First-principles data

r²SCAN gives Co$_{2}$TiTa (No. 123) (-1.5% uniaxial strain along [001]) a mean transverse strain of 0.582 %.